Calculated properties

[r2SCAN+rVV10] monoclinic SnGeCl4 in C2/m: electron mass (along b) = 0.41 m_e, electron mass (along c) = 0.45 m_e
[r2SCAN shifted to the HSE06 gap+SOC] defect chalcopyrite Al2CdTe4: refractive index at long wavelengths = 2.68, electronic permittivity = 7.20, refractive index at 589 nm = 2.97, birefringence at long wavelengths = 0.010, birefringence at 589 nm = 0.010, onset of direct absorption at 1 per μm = 2.41 eV
[r2SCAN+rVV10] orthorhombic PtCs2Te2 in Immm: distance to the next valence band = 0.37 eV
[r2SCAN+U+rVV10 shifted to the HSE06 gap] monoclinic WICl3 in C2/c: refractive index at 589 nm (along b) = 2.10, refractive index at 589 nm (at 42° from a) = 2.22, refractive index at 589 nm (at 39° from c) = 2.52
[DFT (r2SCAN)] tetragonal Pt9ZrY2 in P4/mmm: bulk modulus = 201 GPa
[DFT (r2SCAN)] orthorhombic Sc6BiS4 in Cmcm: colour CIELAB (L*) = 76, colour CIELAB (a*) = 0.00, colour CIELAB (b*) = 22, colour CIELAB (C*) = 22
[hybrid DFT (HSE06)] Nb9MoO25 in C2: sizes of the largest moments within atomic spheres (Nb) = 0.17 μB
[DFT (r2SCAN)] orthorhombic GaZnKF6 in Imma: field gradient Vzz (K) = -0.51 ×10²¹ V/m², field gradient's asymmetry (K) = 0.43, quadrupole coupling size (K) = 0.749 MHz, highest NQR line (K) = 0.386 MHz, field gradient Vzz (Zn) = -4.27 ×10²¹ V/m², field gradient's asymmetry (Zn) = 0.53
[r2SCAN+rVV10] InSbTe3 in R3m: gap slope with pressure = -121 meV/GPa, calculated gap slope with log volume = 3.34 eV, calculated least direct gap slope with log volume = 2.54 eV, hydrostatic bulk modulus = 27.6 GPa
[r2SCAN+rVV10] monoclinic C10H8N6 in P2_1/c: electron density of states mass = 6.4 m_e, effective density of conduction states at 300 K = 4.1e+20 per cm³, distance to the next conduction band = 0.00 eV, hole mass = 3.4 m_e, hole density of states mass = 5.2 m_e, effective density of valence states at 300 K = 3e+20 per cm³
[r2SCAN shifted to the HSE06 gap] tetragonal MnRb3H5 in I4/mcm: onset of direct absorption at 1 per μm = 4.02 eV, calculated onset above band gap = 0.18 eV, onset of direct absorption at 10 per μm = 4.22 eV, direct absorption at 589 nm = 0.00 per μm, efficiency of an ideal solar cell 0.5 μm thick by direct absorption = 0.1 %
[DFT (r2SCAN)] tetragonal IrNi2Fe in P4/mmm: interband ε2 (3 eV) = 18, interband ε2 (5 eV) = 5.5